At the r2SCAN level, O vacancy with 2 added F atoms near the amorphous HfO2/amorphous InGa3Zn2O8 interface (0.1 Å into the a-HfO2 from interface 2) (remark: one site in one model; the defect moves or rebonds away from this site; a lower structure may be missing; includes a wider rearrangement of the stack; not checked against measurements) shows a F binding energy, positive when bound, referenced to 2 separate F_i 4.0 Å into a-HfO2, EF at the VBM of a-InGa3Zn2O8 of 0.52 eV.